Q: What does r2SCAN give for Lu<sub>2</sub>O<sub>12</sub>W<sub>3</sub> [Pbcn]?
A: The shear modulus is 20 GPa and the Young's modulus is 50 GPa.

Q: What does BSE on r²SCAN give for Sn(PO4)F [Pnma]?
A: The linear dichroism of the O K edge is 2.17 Mb and the depth of the O K edge's first peak under the conduction band by the Bethe-Salpeter equation is 1.5 eV.

Q: What does r²SCAN+rVV10 give for a (211)-oriented surface of As<sub>3</sub>La<sub>4</sub> [I-43d]?
A: The surface energy is 1.09 J/m².

Task: estimate the r²SCANh result for Al<sub>5</sub>As<sub>2</sub>BiGa<sub>4</sub>Sb<sub>6</sub> [P1].
Answer: volume 27.7 Å³ per atom

Task: estimate the r2SCAN result for Ga<sub>3</sub>Pd [P4<sub>2</sub>/mnm].
Answer: volume 18.7 Å³ per atom

Q: What does r2SCAN give for CN<sub>2</sub>Ti<sub>3</sub> [C2/m]?
A: The net magnetic moment is 0.00 μB per atom.

Task: estimate the r²SCAN+rVV10 result for GaInS<sub>2</sub> [Pnma].
Answer: density 4.35 g/cm³, energy above competing phases 44 meV/atom and cohesive energy 3.65 eV/atom

Task: estimate the Boltzmann equation in r²SCAN result for Be<sub>2</sub>MgO<sub>3</sub> [Imm2] (temperature: 300).
Answer: mean lattice thermal conductivity in r2SCAN at 300 K 47.1 W/(m K), lattice thermal conductivity in its worst direction at 300 K by the Boltzmann equation in r2SCAN 39.06 W/(m K), ratio of the best direction's lattice thermal conductivity to the worst's at 300 K by the Boltzmann equation in r2SCAN 1.58, mean width of the phonons, as a share of their frequency, at 300 K by the Boltzmann equation in r2SCAN 0.58 % and share of the lattice thermal conductivity that is tunnelling between modes at 300 K by the Boltzmann equation in r2SCAN 0.68 %